bare θ-TaN(0001), ending in Ta, surface Ta atom (bonded to 3 N, and to 2 C and Mo of the adsorbate; level with the adsorbate-free surface's top heavy atom) beside reacted Mo(CO)6 (split into C5MoO5 (on Ta) and CO (on Ta)), adsorbate coverage of 1.12 per nm² | r2SCAN+rVV10 (remark: the surface is metastable, as it has a lower form; other products may be lower) | shortest Ta-N bond distance 2.22 angstrom | d$_{max}$(Ta–N) 2.27 angstrom | minimum Ta–C bond distance to the adsorbed species 2.02 angstrom | max. Ta-C bond length (substrate-adsorbate) 2.22 angstrom | length of the Ta-Mo bond to the adsorbed species 2.77 angstrom